r²SCAN+rVV10 gives a Rh_PtV_Se defect pair in a free-standing 1T-PtSe2 monolayer (remark: depends on the cell's size; not checked against measurements) a formation energy when neutral (from fcc Rh, fcc Pt and solid Se) of 2.16 eV.